DFT results

Calculations on Mg<sub>2</sub>HgZn<sub>3</sub>Te<sub>6</sub> [P3m1, No. 156] with DFT-PBEsol yield a m<sub>h</sub>* (harmonic average over directions) of 0.203 mₑ, a Hill-averaged shear modulus G<sub>H</sub> of 16.39 GPa, a Hill-averaged Young's modulus of 43.63 GPa, a c<sub>11</sub> of 68.53 GPa and a c<sub>12</sub> of 31.17 GPa. With DFT-r2SCAN, we obtain for Rb2GeCl2Br4 [C2/m] (remark: doubtful) a m<sub>h</sub>* (harmonic average over directions) of 1.096 mₑ. With DFT-HSE06, we obtain for CsCaLaCl6 [P312] (remark: doubtful) a m<sub>h</sub>* (harmonic average over directions) of 1.911 mₑ. With DFT-PBEsol, we obtain for LiCd<sub>2</sub>InTe<sub>2</sub>Se<sub>2</sub> [Fmm2, No. 42] a m<sub>h</sub>* (harmonic average over directions) of 0.258 mₑ, a Hill-averaged shear modulus G<sub>H</sub> of 13.27 GPa, a Hill-averaged Young's modulus of 35.44 GPa, a highest zone-center phonon frequency of the computed cell of 324.4 cm-1, a formation energy referenced to the I-42m phases of LiCd<sub>2</sub>InTe<sub>4</sub> and LiCd<sub>2</sub>InSe<sub>4</sub> of 9.951 meV/atom and a Voigt-Reuss-Hill Poisson ratio ν<sub>VRH</sub> of 0.335. Calculations on In<sub>6</sub>P<sub>5</sub>As [Pmm2, No. 25] with DFT-PBEsol yield a m<sub>h</sub>* (harmonic average over directions) of 0.087 mₑ, a Hill-averaged shear modulus G<sub>H</sub> of 31.32 GPa, a Hill-averaged Young's modulus of 80.95 GPa, a Voigt-Reuss-Hill Poisson ratio ν<sub>VRH</sub> of 0.292 and an empirically estimated Vickers hardness of 4.730 GPa. With DFT-r2SCAN, we obtain for Ca2TiSnO6 [Fm-3m] (remark: doubtful) a m<sub>h</sub>* (harmonic average over directions) of 1.119 mₑ. Calculations on Cs2RbBi3Te2SSe3 [P1] with DFT-r2SCAN (remark: doubtful) yield a m<sub>h</sub>* (harmonic average over directions) of 0.861 mₑ. With PBEsol+D3(BJ), we obtain for Cs<sub>5</sub>AgCl<sub>4</sub> [I4/mmm, No. 139] a m<sub>h</sub>* (harmonic average over directions) of 0.393 mₑ. With DFT-PBEsol, we obtain for ZnBi<sub>2</sub>ZrO<sub>6</sub> [R3, No. 146] (remark: doubtful) a m<sub>h</sub>* (harmonic average over directions) of 1.445 mₑ. With DFT-r2SCAN, we obtain for Na<sub>4</sub>SrAs<sub>2</sub> [R-3m, No. 166] a m<sub>h</sub>* (harmonic average over directions) of 0.623 mₑ. With DFT-PBEsol, we obtain for SrH2SnO2BrCl [Cm] (remark: doubtful: two programs disagree under PBEsol) a m<sub>h</sub>* (harmonic average over directions) of 1.726 mₑ. With BEEF-vdW, we obtain for GeAs4STe6 [P-3m1] a m<sub>h</sub>* (harmonic average over directions) of 0.338 mₑ. With vdW-DF-cx, we obtain for Pb2Zn4S5Se [R3m] a m<sub>h</sub>* (harmonic average over directions) of 0.592 mₑ. Calculations on CdZrO<sub>3</sub> [Pnma, No. 62] with r2SCAN+D3(BJ)-ATM (remark: doubtful) yield a m<sub>h</sub>* (harmonic average over directions) of 4.505 mₑ. With DFT (LDA), we obtain for Sr<sub>4</sub>N<sub>2</sub>HBr [R-3m, No. 166] (remark: doubtful) a m<sub>h</sub>* (harmonic average over directions) of 3.069 mₑ. With DFT-r2SCAN, we obtain for CsAlC2O6 [R-3] (remark: doubtful) a m<sub>h</sub>* (harmonic average over directions) of 4.188 mₑ.